Compound, Case, Theory, Shortest Ag-Rh distance from the solute [Å], Bader charge of the Ag solute [e], Voronoi volume of the Ag solute [Å³]
Ag at the Rh Σ11 (113) symmetric tilt GB with [1-10] tilt axis (fcc), "site of lowest segregation energy, one solute atom per 0.84 nm²", r²SCAN, 2.74, 0.06, 15.2